First-principles data

When a vacuum-separated ZrO2 (-111) slab containing 5 cation layers and constructed from the monoclinic structure (space group P21/c) (in-plane lattice constants optimized, areas taken before relaxation, unpassivated) is calculated with r²SCAN+rVV10 (remark: not checked against measurements), the lower principal in-plane strain from the bulk's lattice (positive if tensile) is -1.46 %, the higher principal in-plane strain from the bulk's lattice (positive if tensile) is -0.32 % and the energy gained by relaxing the in-plane lattice is 8.2 meV per cation. We ran r2SCAN on an O atom (bonded to 3 In; 1.81 Å from the defect) at interstitial H (charge +1; as a hydroxyl; nearest metals Ga at 2.4 Å, In at 2.5 Å, In at 2.7 Å, In at 2.9 Å and In at 3.0 Å) in amorphous InGaZnO4 (remark: not checked against measurements; a learned potential made the glass; without the cell's charged background, about 0.2 eV higher per unit of positive charge; with the core hole its sign may differ) and found that its initial-state O 1s binding-energy shift (relative to its element's mean in the defect-free film) is 0.29 eV and its initial-state O 1s binding-energy shift (relative to the same atom without the defect) is 0.40 eV. We ran harmonic transition-state theory on r²SCAN+rVV10//rev-vdW-DF2 on SiO* dissociation to O* and Si* on Si-terminated PtSi(011) (indexed with b < a < c) (remark: the same calculation in rev-vdW-DF2 missed its lab check on barriers) and found that its log10 of the forward rate constant in s⁻¹ (200 °C) is 0.3, its log10 of the forward rate constant in s⁻¹ (300 °C) is 2.6, its log10 of the forward rate constant in s⁻¹ (400 °C) is 4.1 and its log10 of the reaction probability per collision from the gas (300 °C) is 0.0. We ran harmonic transition-state theory on RPBE//rev-vdW-DF2 on the reaction CF4* → CF3* + F* on Cu(111) and found that its log10 of the forward rate constant in s⁻¹ (200 °C) is -6.9, its log10 of the forward rate constant in s⁻¹ (300 °C) is -3.3, its log10 of the forward rate constant in s⁻¹ (400 °C) is -0.7, its log10 of the backward rate constant in s⁻¹ (300 °C, per site at unit coverages) is 2.9 and its log10 of the reaction probability per collision from the gas (300 °C) is -18.8.